| crystal | symmetry | case | method | remark | result |
|---|---|---|---|---|---|
| amorphous InGaZnO4 cooled from the melt at 3 K/ps | - | O atom (bonded to 2 Ga and 2 Zn; 3.01 Å from the defect) at interstitial H (charge -1; as H on metal; nearest metals In at 1.8 Å, Ga at 2.7 Å, Zn at 2.9 Å, Ga at 2.9 Å and In at 2.9 Å) | r2SCAN meta-GGA | not checked against measurements; a learned potential made the glass; usually not the lowest form at this charge; includes a lasting rearrangement of the glass; without the cell's charged background, about 0.2 eV higher per unit of positive charge; with the core hole its sign may differ | O 1s BE shift (initial state only) vs. mean O BE of the defect-free film 0.89 eV; initial-state contribution to the O 1s binding energy shift, referenced to the same atom with no defect present 0.07 eV |
| MgO | Fm-3m | Ce on Mg's site, charge +2, no free-carrier scattering, 1e20 defects/cm³, 300 K, relaxation-time approximation | HSE06 (partly with r²SCAN force constants) + T-matrix and Boltzmann transport | the same calculation in r2SCAN missed its lab check on dopants that give free carriers; the defect's scattering is probably a little low | phonon frequency f_50 at 50% of the accumulated κph 6.2 THz; phonon mean free path ℓ at which the normalised accumulated κ is 50% 22 nm |
| Mo(110) slab with a p(2×1) array of O adatoms in threefold-coordinated hollows (½ monolayer) | - | surface Mo atom (bonded to O and 10 Mo, and to C of the adsorbate; 0.9 Å below the adsorbate-free surface's top heavy atom) beside intact adsorbed AlMe3, surface concentration Γ = 0.89 nm⁻² | r²SCAN ΔSCF on r²SCAN+rVV10 geometries | its lab check passed, but had no case like this; at best metastable, as a reacted form is lower | Mo 3d5/2 BE (vs. EF, one-point calibration to experiment) 228.17 eV; Mo 3d5/2 binding energy shift relative to the substrate peak 0.28 eV; initial-state contribution to the substrate-referenced molybdenum 3d5/2 binding-energy shift 0.43 eV; final-state contribution to the Mo 3d5/2 core-level shift relative to the substrate peak -0.15 eV |
| orthorhombic barium palladium boride BaPd4B | Pnma | crystal structure from r2SCAN, cell edges b, a, c in order of increasing length | r²SCAN + spin-orbit coupling + Boltzmann transport with a constant relaxation time | the same calculation in r2SCAN missed its lab check on Hall coefficients for a constant mean free path; the mean Hall coefficient's sign depends on the scattering that is assumed; so anisotropic that a polycrystal's value can lie far from the mean | weak-field ordinary Hall coefficient at 295 K with the magnetic field along the a axis 11.8 ×10⁻¹⁰ m³/C; ordinary Hall coefficient R0 at 295 K in a weak field parallel to b (negative for electron-like carriers) -5.34 ×10⁻¹⁰ m³/C; low-field ordinary Hall coeff. (295 K, B ∥ c, n-type negative) -8.49 ×10⁻¹⁰ m³/C; low-field ordinary Hall constant at 295 K, averaged over field directions (positive if hole-like) -0.690 ×10⁻¹⁰ m³/C |
| gaseous PO(OMe) | - | name: methoxooxophosphorus | binary-encounter-Bethe (BEB) theory on Hartree-Fock orbitals with an ωB97M-V threshold | not checked against measurements | kiz (Maxwellian, Te = 2 eV) 9.1e-17 m³/s; kiz (Maxwellian, Te = 3 eV) 9.3e-16 m³/s; kiz (Maxwellian, Te = 5 eV) 7.4e-15 m³/s; kiz (Maxwellian, Te = 10 eV) 4.6e-14 m³/s |
| hydroxylated wurtzite ZnO(0001), with 5.6 bridging OH per nm² | - | inhibitor layer of aniline (bound by aniline + OH* → C6H6N* + H2O), 1.44 nm² cell | r²SCAN+rVV10 | this method missed its lab check on layers' densities and losses; the full layer is unfavourable at 200 °C and 100 Pa | saturation density of molecules, until sites are exhausted or further molecules bind over 0.8 eV more weakly than the first 4.9 molecules per nm² |
| silicon (100) surface, 2×1 dimer reconstruction, with one hydrogen atom on each dimer atom | - | reaction pyridine → C5H5N* (in which the surface's Si-Si bond parts), lateral cell area: 1.18 nm² | rev-vdW-DF2//r²SCAN+rVV10 | r2SCAN+rVV10 missed its lab check on barriers | activation energy Ea referenced to the adsorbed state 0.81 eV; transition-state level, with the zero of energy at the separated reactants 0.53 eV |
| Al(C2H5)I2 adsorbed on Al-terminated γ-TiAl(110) | - | - | optB88-vdW//rev-vdW-DF2 | the same calculation in rev-vdW-DF2 missed its lab check; some starts fell apart, so it may be short-lived | binding energy to the surface (negative if bound) -1.97 eV; formation energy relative to Al(s), CH4(g), HI(g) and H2(g) -2.73 eV |
| the reaction W((CH3)3CN)(N(CH3)2)2* → W((CH3)3CN)(N(CH3)2)* + N(CH3)2* on W(110) | - | - | RPBE//rev-vdW-DF2 | - | activation barrier relative to the adsorbed reactant 1.02 eV |
| elementary step CF2O* + * → CFO* + F* on Ir(211) | - | - | rev-vdW-DF2 | not checked against measurements | ΔrE for separately adsorbed species -1.09 eV |
| otherwise H-terminated Ge(110) | - | cell's unreacted Ge-H bonds (8, held in place) around the step Si2H6(g) → Si2H5* + H* (at two bonded surface atoms (bare Ge and bare Ge)), lateral cell size 1.4 nm² | PBEsol Born charges | not checked against measurements; rough, from few k-points | total IR intensity of their stretching modes before the reaction step (electric field normal to the surface) 118 km/mol |
| gas-phase reaction GeH3(SiMe3) → GeH3 + SiMe3 | - | - | a collision-limit estimate on PBE0-D3(BJ) | not checked against measurements | upper limit of log10 k∞ (k∞ in s⁻¹) at 200 °C -15.4; upper limit of log10 k∞ (k∞ in s⁻¹) at 300 °C -9.6; upper limit of log10 k∞ (k∞ in s⁻¹) at 400 °C -5.4 |